La2C2I (C2/m) by r2SCAN+rVV10 → magnetic moment per atom 0.00 μ_B/atom
RbLu2O2F3 (Cmmm) by r2SCAN meta-GGA → magnetic moment per atom 0.00 μ_B/atom
Cu3S8 (R-3) by DFT (PBEsol) → magnetic moment per atom 0.00 μ_B/atom
BiAlTe (P3m1) by r2SCAN+D4 → magnetic moment per atom 0.00 μ_B/atom
LaCu4AuP2 (P4/mmm) by r2SCAN meta-GGA → magnetic moment per atom 0.00 μ_B/atom
Cs3SbTe3 (R3m) by r2SCAN+rVV10 → magnetic moment per atom 0.00 μ_B/atom
BaNb2O6 (Pbam) by r2SCAN meta-GGA → magnetic moment per atom 0.00 μ_B/atom
alpha-GeTe by vdW-DF3-opt2 → magnetic moment per atom 0.00 μ_B/atom
Ti4In2CN (P-3m1) by r2SCAN meta-GGA → magnetic moment per atom 0.00 μ_B/atom
ScZr2O5Br (P21/c) by r2SCAN+D4 → magnetic moment per atom 0.00 μ_B/atom
LiTi2MoIn2 (P4/mmm) by r2SCAN meta-GGA (remark: the magnetic order is undecided) → magnetic moment per atom 0.05 μ_B/atom
LuAgMgS3 (P3m1) by r2SCAN meta-GGA → magnetic moment per atom 0.00 μ_B/atom
LuGaAlSi2 (P3m1) by r2SCAN meta-GGA → magnetic moment per atom 0.00 μ_B/atom
Na2LiGa3I12 (P21/c) by r2SCAN+rVV10 → magnetic moment per atom 0.00 μ_B/atom
Te2S (C2) by r2SCAN meta-GGA → magnetic moment per atom 0.00 μ_B/atom
V5CN4 (R3m) by r2SCAN meta-GGA (remark: the magnetic order is undecided) → magnetic moment per atom 0.09 μ_B/atom
BaAg2GaAs (I4mm) by DFT-LDA → magnetic moment per atom 0.00 μ_B/atom
ZrSiTe (P4/nmm) by optB88-vdW → magnetic moment per atom 0.00 μ_B/atom
Na2Au (I4/mcm) by DFT (PBEsol) → magnetic moment per atom 0.00 μ_B/atom
Cs2AuSn2 (Cmcm) by r2SCAN meta-GGA → magnetic moment per atom 0.00 μ_B/atom
Sc2BeGe2 (Immm) by DFT (PBE) → magnetic moment per atom 0.00 μ_B/atom
GeAsH (R3m) by DFT (PBEsol) → magnetic moment per atom 0.00 μ_B/atom
AgNbBr3Cl3 (C2) by r2SCAN+rVV10 → magnetic moment per atom 0.00 μ_B/atom
Ti2NbO2N3 (Cmc21) by r2SCAN meta-GGA → magnetic moment per atom 0.00 μ_B/atom
KRhO2 (R-3m) by r2SCAN meta-GGA → magnetic moment per atom 0.00 μ_B/atom
SbAsO3 (Pc) by HSE06+D3 → magnetic moment per atom 0.00 μ_B/atom
BeNiF6 (R-3) by HSE06 hybrid DFT → magnetic moment per atom 0.00 μ_B/atom
LiTbPt2 (Fm-3m) by DFT (PBEsol) (remark: 4f moments left out) → magnetic moment per atom 0.00 μ_B/atom
HgBr (I4/mmm) by r2SCAN+rVV10 → magnetic moment per atom 0.00 μ_B/atom
Na2BaMgV2O8 (P-3) by r2SCAN meta-GGA → magnetic moment per atom 0.00 μ_B/atom
KAgCl2 (R-3m) by r2SCAN meta-GGA → magnetic moment per atom 0.00 μ_B/atom
TlBiS2 (P63/mmc) by optB86b-vdW → magnetic moment per atom 0.00 μ_B/atom